DFT results

monoclinic SeI₂Cl₆ (C2/c)
functional: r2SCAN+rVV10
volume: 31.7 Å3/atom

RbTcF5 (C2/c)
functional: r2SCAN
volume: 17.1 Å3/atom